The (1 0 0) surface plane of tetragonal Ga1 Mg1 Pd2 Sr1 (#119) (film thickness 4.2 Å) was studied in r2SCAN (remark: doubtful), where its D(E) averaged from about 0.2 eV below to about 0.2 eV above EF equals 0.442 states/eV per atom.